Simulation summary

crystal, space group, method, refractive index in the long-wavelength limit, high-frequency dielectric constant, 589 nm refractive index, Δn (long-wavelength limit), refractive-index anisotropy at 589 nm, reciprocal dispersive power, observed
F9 K5 O4 U2, "C2/c, #15", r2SCAN shifted to the HSE06 gap + SOC, 1.55, 2.41, 1.57, 0.106, 0.108, 55, "F9 K5 O4 U2 (phase not stated): refractive index = 1.479 (at 589 nm, least principal value)"